a single gas-phase pair of neutral H and W atoms (lowest electronic state found, classical scattering by the repulsive part of the potential, H striking W at rest, by laboratory energy) was studied in scalar-relativistic r2SCAN (remark: not checked against measurements), where its nuclear stopping cross section per target atom at a projectile energy of 101 eV equals 1.30 eV Å², its nuclear stopping cross section per target atom at a projectile energy of 302 eV equals 1.90 eV Å², its nuclear stopping cross section per target atom at a projectile energy of 1005 eV equals 2.46 eV Å² and its nuclear stopping cross section per target atom at a projectile energy of 3016 eV equals 2.73 eV Å².
a single gas-phase pair of neutral Ti and Re atoms (lowest electronic state found, classical scattering by the repulsive part of the potential, Ti striking Re at rest, by laboratory energy) was studied in scalar-relativistic r2SCAN (remark: not checked against measurements), where its nuclear stopping cross section per target atom at a projectile energy of 126 eV equals 159 eV Å², its nuclear stopping cross section per target atom at a projectile energy of 377 eV equals 317 eV Å², its nuclear stopping cross section per target atom at a projectile energy of 1257 eV equals 612 eV Å² and its nuclear stopping cross section per target atom at a projectile energy of 3771 eV equals 988 eV Å².